Computed values

tetragonal Pb₄SnSeTe₄ (space group I4mm, No. 107), V(Te)⁰ (site 1 of 4), supercell of 30 atoms
functional: r²SCAN
computed HOMO-LUMO energy gap ΔEHL: 0.000 eV

LuAuSi (space group P-6m2)
functional: PBEsol
remark: doubtful
density of states N(E) averaged over approximately EF ± 0.4 eV: 0.260 states/eV per atom